Calculations on the reaction Si2H6 → SiH2(SiH3)* + H* (opening one of the surface's Si-Ge bonds) on Si0.5Ge0.5(100)-(2×1):H (1 H per dimer atom) (lateral cell area: 1.22 nm²) with r²SCAN+rVV10 (remark: one random arrangement of the alloy) yield a length of the new Si-Ge bond in the product of 2.39 Å and a length of the new H-Si bond in the product of 1.49 Å.

With r²SCAN+rVV10, we obtain for the reaction SiH2Cl2(g) → SiH2Cl* + Cl* (dissociative adsorption; the two halves go to facing atoms of two dimer rows) at whichever two nearby dimer atoms give the lowest path (bare Ge and bare Ge) on clean strained-Ge (001) surface (2×1, −3.0% in-plane strain) (2.41 nm² slab cell) a length of the new Si-Ge bond in the product of 2.38 Å and a length of the new Cl-Ge bond in the product of 2.22 Å.